parallel heterobilayer of MgCl2 on GaS with AbbA CaB stacking, stacking listed bottom to top, anions in uppercase, layers strained to a common in-plane lattice constant by optB86b-vdW (remark: not checked against measurements) -> total-energy difference E_tot − E_tot(AbbA BcA) -0.31 meV per unit cell, spacing of the atomic planes bounding the van der Waals gap 3.131 Å, electrostatic potential offset between vacuum plateaus (top minus bottom) 106.0 mV, interlayer shear frequency ω_S in the rigid-layer model 18.4 cm-1, rigid-layer breathing mode frequency 37.4 cm-1
bilayer of PtSSe (Se-Pt-S from the bottom) on GaS with its upper layer shifted 5/6 of the cell's long diagonal from AbbA AbC stacking, sites lettered bottom to top, anions in capitals, strained to a common lattice, AbbA BcA at 1/3 by r2SCAN+rVV10 (remark: not checked against measurements) -> total-energy difference E_tot − E_tot(AbbA BcA) 39.67 meV per unit cell, spacing of the atomic planes bounding the van der Waals gap 3.580 Å, electrostatic potential offset between vacuum plateaus (top minus bottom) -791.7 mV
bilayer of HfSSe (Se-Hf-S from the bottom) on GaSe in AbbA AbC stacking, stacking listed bottom to top, anions in uppercase, layers strained to a common in-plane lattice constant by rev-vdW-DF2 (remark: not checked against measurements; sensitive to the choice of valence shells) -> total-energy difference E_tot − E_tot(AbbA BcA) 71.96 meV per unit cell, spacing of the atomic planes bounding the van der Waals gap 3.742 Å
parallel bilayer of MgBr2 on GaSe in AbbA AbC stacking, stacking listed bottom to top, anions in uppercase, layers strained to a common in-plane lattice constant by rev-vdW-DF2 (remark: not checked against measurements; sensitive to the choice of valence shells) -> total-energy difference E_tot − E_tot(AbbA BcA) 55.56 meV per unit cell, spacing of the atomic planes bounding the van der Waals gap 3.861 Å